First-principles data

SiC (No. 186), Sn_Si at the Si core of the basal-plane 90° Shockley partial dislocation, 4H polytype, Burgers vector 1/3⟨1-100⟩, line along ⟨11-20⟩, glide plane (0001), core structure: glide set, with the single-period reconstruction, one defect per 12.3 Å of line by r²SCAN (remark: this method missed its lab check in Si) => binding energy to the dislocation (positive = attractive) at a Fermi level 0.51 eV above the VBM 0.81 eV, binding energy to the dislocation (positive = attractive) at a Fermi level 2.07 eV above the VBM 0.81 eV